LiZnP (space group F-43m) by r²SCAN → density ρ 3.69 g/cm3, decomposition energy ΔE_d (compound minus competing phases) -132 meV per atom, atomization energy per atom 2.80 eV/atom
Mg3VS4 (space group P-6m2) by r²SCAN+rVV10 → density ρ 3.07 g/cm3, decomposition energy ΔE_d (compound minus competing phases) 22 meV per atom, atomization energy per atom 4.42 eV/atom
AlVO₄ (space group P3₁21, No. 152) by r²SCAN+D4 → density ρ 2.64 g/cm3
CdZnW2N4 (space group P-3m1) by r²SCAN+rVV10 → density ρ 11.93 g/cm3, atomization energy per atom 5.24 eV/atom, electronic density of states at the Fermi level N(E_F) 0.057 per eV per atom
Ta₃NbMo₂C₂N₄ (space group Pm, No. 6) by r²SCAN → density ρ 11.06 g/cm3, decomposition energy ΔE_d (compound minus competing phases) 94 meV per atom, atomization energy per atom 7.19 eV/atom, electronic density of states at the Fermi level N(E_F) 0.18 per eV per atom
Ca₆NbO₈ (space group Cmmm, No. 65) by r²SCAN → density ρ 3.64 g/cm3, decomposition energy ΔE_d (compound minus competing phases) 91 meV per atom, atomization energy per atom 5.88 eV/atom
ZnSc₈Hf₃Ti₄N₁₆ (space group R3m, No. 160) by r²SCAN → density ρ 6.59 g/cm3, decomposition energy ΔE_d (compound minus competing phases) 47 meV per atom, atomization energy per atom 6.59 eV/atom, electronic density of states at the Fermi level N(E_F) 0.22 per eV per atom
Ti₄NbCN₄ (space group R3m, No. 160) by r²SCAN → density ρ 5.93 g/cm3, decomposition energy ΔE_d (compound minus competing phases) 41 meV per atom, atomization energy per atom 6.83 eV/atom, electronic density of states at the Fermi level N(E_F) 0.41 per eV per atom
Zr3O4 (space group P-4m2) by r²SCAN → density ρ 6.81 g/cm3, decomposition energy ΔE_d (compound minus competing phases) 67 meV per atom, atomization energy per atom 7.24 eV/atom, electronic density of states at the Fermi level N(E_F) 0.16 per eV per atom
MnGeO₄ (space group Pmn2₁, No. 31) by r²SCAN → density ρ 5.73 g/cm3, decomposition energy ΔE_d (compound minus competing phases) 2 meV per atom, atomization energy per atom 4.99 eV/atom
WAs2Te2 (space group R3m) by r²SCAN+rVV10 → density ρ 7.61 g/cm3, atomization energy per atom 3.95 eV/atom
CsSrSbO₃ (space group P2₁3, No. 198) by r²SCAN → density ρ 4.50 g/cm3, decomposition energy ΔE_d (compound minus competing phases) 71 meV per atom, atomization energy per atom 4.32 eV/atom
Na₂HfF₆ (space group P-62m, No. 189) by r²SCAN → density ρ 5.68 g/cm3, decomposition energy ΔE_d (compound minus competing phases) 24 meV per atom, atomization energy per atom 5.18 eV/atom
Cr3Co2CP (space group Fd-3m) by r²SCAN → density ρ 7.16 g/cm3, decomposition energy ΔE_d (compound minus competing phases) 57 meV per atom, atomization energy per atom 4.60 eV/atom, electronic density of states at the Fermi level N(E_F) 0.29 per eV per atom
MoO₃ (space group Ama2, No. 40) by r²SCAN → density ρ 3.77 g/cm3, decomposition energy ΔE_d (compound minus competing phases) 67 meV per atom, atomization energy per atom 5.54 eV/atom [experiment: MoO3 (molybdite, Pnma): density = 4.72 g/cm³; MoO3 (rhombic, Pnma): cohesive energy = 5.5367 eV per atom (0 K)]
Sr₂AgSc₂Ge₂VO₁₂ (space group I4₁/acd, No. 142) by PBEsol → density ρ 4.89 g/cm3, decomposition energy ΔE_d (compound minus competing phases) 33 meV per atom
SrB₂O₄ (space group P6₃/mcm, No. 193) by r²SCAN+rVV10 → density ρ 2.58 g/cm3, decomposition energy ΔE_d (compound minus competing phases) 183 meV per atom, atomization energy per atom 6.46 eV/atom
Nd₂Cu₃Zn₃Ge₃ (space group P-62m, No. 189) by r²SCAN → density ρ 7.55 g/cm3, decomposition energy ΔE_d (compound minus competing phases) 88 meV per atom, electronic density of states at the Fermi level N(E_F) 0.34 per eV per atom
Ti₃NbN₄ (space group R-3m, No. 166) by r²SCAN → density ρ 6.21 g/cm3, decomposition energy ΔE_d (compound minus competing phases) 2 meV per atom, atomization energy per atom 6.74 eV/atom, electronic density of states at the Fermi level N(E_F) 0.33 per eV per atom
NdTeCl (space group P4/nmm) by HSE06 → density ρ 6.25 g/cm3, decomposition energy ΔE_d (compound minus competing phases) 10 meV per atom
LiAl5S8 (space group F-43m) by r²SCAN → density ρ 2.64 g/cm3, decomposition energy ΔE_d (compound minus competing phases) 5 meV per atom, atomization energy per atom 4.39 eV/atom [experiment: Li0.5Al2.5S4 (alloy, spinel, Fd-3m): density = 2.65 g/cm³ (X-ray density)]
Cs₂BeTiO₄ (space group F-43m, No. 216) by r²SCAN → density ρ 4.92 g/cm3, decomposition energy ΔE_d (compound minus competing phases) 44 meV per atom, atomization energy per atom 5.32 eV/atom
α-As₄S₄ by r²SCAN+rVV10 → density ρ 3.60 g/cm3, decomposition energy ΔE_d (compound minus competing phases) 22 meV per atom, atomization energy per atom 3.21 eV/atom [experiment: density = 3.5 g/cm³]
Bi₃Mg₆InAl₂Te₆ (space group P31m, No. 157) by r²SCAN+rVV10 → density ρ 4.70 g/cm3, decomposition energy ΔE_d (compound minus competing phases) 40 meV per atom, atomization energy per atom 3.08 eV/atom
In₃Ta₂O₆ (space group C2/m, No. 12) by r²SCAN+rVV10 → density ρ 7.57 g/cm3, decomposition energy ΔE_d (compound minus competing phases) 65 meV per atom, atomization energy per atom 6.03 eV/atom, electronic density of states at the Fermi level N(E_F) 0.12 per eV per atom
Cu₄ZnTa₃O₁₂ (space group R3, No. 146) by r²SCAN+U → density ρ 8.06 g/cm3, decomposition energy ΔE_d (compound minus competing phases) 70 meV per atom
Nb2Ge (space group I4/mcm) by r²SCAN → density ρ 8.40 g/cm3, decomposition energy ΔE_d (compound minus competing phases) 85 meV per atom, atomization energy per atom 6.01 eV/atom, electronic density of states at the Fermi level N(E_F) 0.62 per eV per atom
CuBe₂AlTe₄ (space group I-4, No. 82) by r²SCAN+rVV10 → density ρ 5.20 g/cm3, decomposition energy ΔE_d (compound minus competing phases) 10 meV per atom, atomization energy per atom 3.61 eV/atom
Rb₂CaSn (space group P6₃/mmc, No. 194) by HSE06+D3 → density ρ 3.27 g/cm3, decomposition energy ΔE_d (compound minus competing phases) 131 meV per atom
Cs₃Rh₂Cl₉ (space group P6₃/mmc, No. 194) by r²SCAN+rVV10 → density ρ 3.93 g/cm3, decomposition energy ΔE_d (compound minus competing phases) -42 meV per atom, atomization energy per atom 3.46 eV/atom
InGa₂Se₄ (space group Cc, No. 9) by r²SCAN+rVV10 → density ρ 4.98 g/cm3, decomposition energy ΔE_d (compound minus competing phases) 36 meV per atom, atomization energy per atom 3.43 eV/atom
MgNiP₂O₇ (space group P1, No. 1) by r²SCAN+U → density ρ 3.63 g/cm3, decomposition energy ΔE_d (compound minus competing phases) 21 meV per atom